First-principles data

When tetrakis(dimethylamido)hafnium adsorbed on a full inhibitor layer of ethanol (bound by EtOH + OH* → C2H5O* + H2O; 4.5 per nm²), less one molecule per cell, on hydroxylated m-ZrO2(-111) with 4.5 bridging OH/nm² (1.33 nm² cell, gas at 10 Pa) is calculated with transition-state theory on HSE06-D3(BJ)//r2SCAN+rVV10 (remark: not checked against measurements; with estimated vibrations), the log10 of the equilibrium fractional coverage by the intact molecule, ignoring reactions (250 °C) is -6.2. We ran transition-state theory on rev-vdW-DF2//r2SCAN+rVV10 on butyltrihydroxysilane adsorbed on clean (0001) surface of ruthenium (1.01 nm² cell, gas at 10 Pa) (remark: this method missed its lab check on desorption) and found that its log10 of the equilibrium fractional coverage by the intact molecule, ignoring reactions (250 °C) is -2.6.